According to r²SCAN, Ga<sub>3</sub>AsN<sub>2</sub> in I-4m2, #119 has a density of electronic states g(E) within roughly 0.2 eV on either side of the Fermi level of 0.073 states/eV per atom.

According to PBEsol, MgNbRh<sub>2</sub> in P4/mmm, #123 has a density of electronic states g(E) within roughly 0.2 eV on either side of the Fermi level of 0.874 states/eV per atom, an average Fermi velocity of 3.784 10⁵ m/s, a modulus of rigidity (Hill average) of 51.14 GPa, a Hill Young's modulus E<sub>H</sub> of 137.5 GPa, a single-crystal elastic constant C11 of 188.4 GPa and a single-crystal elastic constant C12 of 120.8 GPa.

At the MS1 level, Hf<sub>3</sub>ZrCN<sub>3</sub> in I4mm, #107 shows a density of electronic states g(E) within roughly 0.2 eV on either side of the Fermi level of 0.253 states/eV per atom.

According to LDA, SrRu<sub>2</sub>Si<sub>2</sub> in I4/mmm, #139 has a density of electronic states g(E) within roughly 0.2 eV on either side of the Fermi level of 0.404 states/eV per atom.

At the HSE06 level, WV<sub>3</sub>N<sub>4</sub> in Pmm2, #25 shows a density of electronic states g(E) within roughly 0.2 eV on either side of the Fermi level of 0.181 states/eV per atom.

According to r²SCAN, MnLi<sub>5</sub> in Cmmm, #65 (remark: not the ground state) has a density of electronic states g(E) within roughly 0.2 eV on either side of the Fermi level of 0.483 states/eV per atom, a spin polarization near the Fermi level of -18.19 % and a largest single-site spin moment (m<sub>max</sub>) of 4.663 Bohr magnetons.

According to r²SCAN, BaPtZnIn in R3m (+0.75% uniaxial strain along [0001]) has a density of electronic states g(E) within roughly 0.2 eV on either side of the Fermi level of 0.417 states/eV per atom, an average Fermi velocity of 5.334 10⁵ m/s, an energy difference ΔE with respect to the unstrained lattice of 0.217 meV/atom and a uniaxial stress (+ tensile, − compressive) of 0.451 GPa.

According to r2SCAN+SOC, Hf3TaCN3 in Pm-3m has a density of electronic states g(E) within roughly 0.2 eV on either side of the Fermi level of 0.295 states/eV per atom.

At the PBEsol level, SrRh<sub>2</sub>As<sub>2</sub> in I4/mmm, #139 shows a density of electronic states g(E) within roughly 0.2 eV on either side of the Fermi level of 0.630 states/eV per atom.

According to PBEsol+U+SOC, HP-LaPdSn has a density of electronic states g(E) within roughly 0.2 eV on either side of the Fermi level of 0.300 states/eV per atom.

At the LDA+SOC level, MnCoNiCd in F-43m, #216 shows a density of electronic states g(E) within roughly 0.2 eV on either side of the Fermi level of 0.856 states/eV per atom, a largest single-site spin moment (m<sub>max</sub>) of 3.085 Bohr magnetons and a magnitude of the largest atomic orbital magnetic moment of 0.031 Bohr magnetons.

According to WC, Zr<sub>6</sub>PtCu in Pm-3, #200 has a density of electronic states g(E) within roughly 0.2 eV on either side of the Fermi level of 1.290 states/eV per atom.

According to TPSS, MgTaN<sub>2</sub> in P4/mmm, #123 has a density of electronic states g(E) within roughly 0.2 eV on either side of the Fermi level of 0.178 states/eV per atom and an average Fermi velocity of 9.491 10⁵ m/s.

At the r²SCAN level, V<sub>6</sub>AlGe in Pm-3, #200 shows a density of electronic states g(E) within roughly 0.2 eV on either side of the Fermi level of 1.182 states/eV per atom, a spin polarization near the Fermi level of -25.35 % and a largest single-site spin moment (m<sub>max</sub>) of 0.337 Bohr magnetons.

According to PBEsol, YScCu4 in C2/m has a density of electronic states g(E) within roughly 0.2 eV on either side of the Fermi level of 0.408 states/eV per atom, a modulus of rigidity (Hill average) of 31.51 GPa, a Hill Young's modulus E<sub>H</sub> of 85.03 GPa, a Poisson's ratio (Voigt–Reuss–Hill average) of 0.349, an isotropic aggregate V<sub>P</sub> of 4.480 km/s and a polycrystalline transverse sound velocity of 2.155 km/s.

According to rev-vdW-DF2, RuRhCdSn in F-43m, #216 has a density of electronic states g(E) within roughly 0.2 eV on either side of the Fermi level of 0.364 states/eV per atom, an average Fermi velocity of 6.407 10⁵ m/s, a modulus of rigidity (Hill average) of 73.69 GPa, a Hill Young's modulus E<sub>H</sub> of 193.8 GPa, a single-crystal elastic constant C11 of 252.2 GPa and a single-crystal elastic constant C12 of 135.7 GPa.

At the HSE06 level, Mn<sub>2</sub>FeNi in Pmm2, #25 (at a pressure of 6 GPa) shows a density of electronic states g(E) within roughly 0.2 eV on either side of the Fermi level of 0.524 states/eV per atom and an average Fermi velocity of 4.073 10⁵ m/s.

At the vdW-DF3-opt2 level, ScZrO in P4/nmm, #129 shows a density of electronic states g(E) within roughly 0.2 eV on either side of the Fermi level of 0.676 states/eV per atom.

According to HSE06, Au<sub>2</sub>TiAl in Fm-3m, #225 (same cell size and shape as Zr<sub>2</sub>TiAl) has a density of electronic states g(E) within roughly 0.2 eV on either side of the Fermi level of 0.437 states/eV per atom and an average Fermi velocity of 5.469 10⁵ m/s.

At the AM05 level, SrMg4 in I4/m shows a density of electronic states g(E) within roughly 0.2 eV on either side of the Fermi level of 0.494 states/eV per atom.

According to r²SCAN, PdPtAgGa in I4/mmm, #139 (+2% (001) biaxial strain) has a density of electronic states g(E) within roughly 0.2 eV on either side of the Fermi level of 0.289 states/eV per atom, an energy difference ΔE with respect to the unstrained lattice of 5.649 meV/atom and a half-trace of the in-plane stress tensor (compression negative) of 2.657 GPa.

According to HISS, La<sub>2</sub>CuGaSb in P4/mmm, #123 has a density of electronic states g(E) within roughly 0.2 eV on either side of the Fermi level of 0.486 states/eV per atom.

According to PBEsol, CdSnSeTe in R-3m, #166 has a density of electronic states g(E) within roughly 0.2 eV on either side of the Fermi level of 0.127 states/eV per atom, a modulus of rigidity (Hill average) of 25.50 GPa, a Hill Young's modulus E<sub>H</sub> of 66.59 GPa, a single-crystal elastic constant C11 of 90.05 GPa, a single-crystal elastic constant C12 of 39.29 GPa and a single-crystal elastic constant C13 of 43.82 GPa.

According to SCAN, La<sub>2</sub>InGa<sub>3</sub>Al<sub>4</sub> in Amm2, #38 (+0.8% [001] uniaxial strain) has a density of electronic states g(E) within roughly 0.2 eV on either side of the Fermi level of 0.494 states/eV per atom.

At the vdW-DF3-opt2 level, HfRhPtIn in I-4m2 shows a density of electronic states g(E) within roughly 0.2 eV on either side of the Fermi level of 0.370 states/eV per atom and an average Fermi velocity of 2.608 10⁵ m/s.

According to r2SCAN+rVV10, W<sub>3</sub>N<sub>2</sub> in R-3m, #166 has a density of electronic states g(E) within roughly 0.2 eV on either side of the Fermi level of 0.461 states/eV per atom.

At the PBEsol level, CrFe<sub>2</sub>Pd<sub>2</sub> in I4/mmm, #139 (at a pressure of 1.5 GPa) (remark: doubtful) shows a density of electronic states g(E) within roughly 0.2 eV on either side of the Fermi level of 1.131 states/eV per atom, a spin polarization near the Fermi level of -11.29 % and a largest single-site spin moment (m<sub>max</sub>) of 2.124 Bohr magnetons.

According to r²SCAN, Ba<sub>3</sub>PtN in Pm-3m, #221 has a density of electronic states g(E) within roughly 0.2 eV on either side of the Fermi level of 0.502 states/eV per atom, a direction-averaged Drude plasma frequency of 3.037 eV and a product of resistivity and electron mean free path, averaged over directions of 26.32 10⁻¹⁶ Ω m².

According to PBEsol, Cu<sub>2</sub>CdPbS<sub>2</sub>Se<sub>2</sub> in Fmm2, #42 has a density of electronic states g(E) within roughly 0.2 eV on either side of the Fermi level of 0.269 states/eV per atom.

At the HSE06 level, NbCrN in P4/nmm (-1% uniaxial strain along [001]) shows a density of electronic states g(E) within roughly 0.2 eV on either side of the Fermi level of 0.303 states/eV per atom, an energy difference ΔE with respect to the unstrained lattice of 1.722 meV/atom and a uniaxial stress (+ tensile, − compressive) of -5.082 GPa.

According to r²SCAN, Rh<sub>3</sub>Si in P4/mmm, #123 has a density of electronic states g(E) within roughly 0.2 eV on either side of the Fermi level of 0.775 states/eV per atom, an average Fermi velocity of 3.920 10⁵ m/s, a spin polarization near the Fermi level of -37.95 % and a largest single-site spin moment (m<sub>max</sub>) of 1.071 Bohr magnetons.

At the r²SCAN level, TaRu3Ga2 in P4/mmm (remark: doubtful) shows a density of electronic states g(E) within roughly 0.2 eV on either side of the Fermi level of 0.315 states/eV per atom.